First-principles data

| Compound | Space group | Case | Theory | Remark | Highest zone-center phonon frequency [cm-1] |
|---|---|---|---|---|---|
| ZrAuCd4 | P6/mmm | - | PBEsol | without LO-TO splitting | 173 |
| MgVI4 | R-3m | +3.6% uniaxial strain along [11-20], other dimensions held | rVV10 | without LO-TO splitting | 258 |
| KYSeTe | R3m | - | PBEsol | without LO-TO splitting | 197 |
| Ba3P2O2S6 | P-3m1 | - | MACE-MPA-0+D3(BJ) (machine-learned potential) | without LO-TO splitting | 1024 |